## WS$_3$ (P-42$_1$m, No. 113)
SevenNet-l3i5 (machine-learned potential) results
remark: doubtful: it includes the strain energy of another functional's geometry
formation enthalpy: -0.17 eV atom⁻¹

## FeZrPrGe$_4$ (Cmcm, No. 63)
GGA-PBE results
formation enthalpy: -0.52 eV atom⁻¹

## SbGa$_2$P$_3$ (I-4m2, No. 119)
SevenNet-0 (machine-learned potential) results
formation enthalpy: -0.19 eV atom⁻¹

## CdPbTe$_2$ (R-3m, No. 166)
GGA-PBEsol results
formation enthalpy: -0.31 eV atom⁻¹

## HfSSe (P2/m, No. 10)
SCAN results
remark: doubtful: it includes the strain energy of another functional's geometry
formation enthalpy: -1.62 eV atom⁻¹

## beta-MgPd3 (Pm-3m)
MACE-MPA-0 (machine-learned potential) results
formation enthalpy: -0.48 eV atom⁻¹

## Sb$_4$AlGaN$_3$P$_3$ (P3m1, No. 156)
LDA results
formation enthalpy: 0.12 eV atom⁻¹

## Ni$_3$PdGe$_2$Si$_2$ (Pm, No. 6)
PET-OMat-S (machine-learned potential) results
formation enthalpy: -0.37 eV atom⁻¹

## Ru$_2$NbTi (P4/mmm, No. 123)
GGA-PBEsol results
formation enthalpy: -0.47 eV atom⁻¹

## TaGeSi (Pmc2$_1$, No. 26)
PET-OMAD-S (machine-learned potential) results
formation enthalpy: -0.37 eV atom⁻¹

## Al$_2$CoW (P4/mmm, No. 123)
vdW-DF-C09 results
remark: doubtful: it includes the strain energy of another functional's geometry
formation enthalpy: -0.23 eV atom⁻¹

## TiHfSi$_2$ (Pmm2, No. 25)
GGA-PBEsol results
formation enthalpy: -0.57 eV atom⁻¹

## NbNaSeS (P-6m2, No. 187)
GGA-PBE results
remark: doubtful: it includes the strain energy of another functional's geometry
formation enthalpy: -1.09 eV atom⁻¹

## CuSe (Fm-3m)
SevenNet-l3i5 (machine-learned potential) results
formation enthalpy: -0.06 eV atom⁻¹
experiment: CuSe (hexagonal, P63/mmc): formation enthalpy -40 kJ/mol

## AlGa$_3$P$_4$ (Cm, No. 8)
LDA results
formation enthalpy: -0.45 eV atom⁻¹

## LiPt2CrO4 (P4/nmm)
PBE+U results
formation enthalpy: -1.35 eV atom⁻¹

## Pt3NiGeSi3 (Pm)
PET-OMat-S (machine-learned potential) results
formation enthalpy: -0.55 eV atom⁻¹

## TiSiC2 (P3m1)
PET-OMat-S+D3(BJ) (machine-learned potential) results
formation enthalpy: -0.15 eV atom⁻¹

## wurtzite LiF
r²SCAN results
formation enthalpy: -3.19 eV atom⁻¹
experiment: LiF (Fm-3m): formation enthalpy -611.7 kJ/mol (298 K)

## W$_2$SSe$_2$Te (P3m1, No. 156)
vdW-DF-C09 results
formation enthalpy: -0.48 eV atom⁻¹

## BaSrF$_4$ (P4/mmm, No. 123)
WC results
formation enthalpy: -3.88 eV atom⁻¹

## AgMn (Pm-3m, No. 221)
r²SCAN results
remark: not the ground state
formation enthalpy: 0.07 eV atom⁻¹

## InAlCdTe$_4$ (I-4, No. 82)
LAK results
remark: doubtful: it includes the strain energy of another functional's geometry
formation enthalpy: -0.54 eV atom⁻¹

## Pb$_4$Ge$_5$C (R3m, No. 160)
GGA-PBE results
remark: doubtful: it includes the strain energy of another functional's geometry
formation enthalpy: 0.59 eV atom⁻¹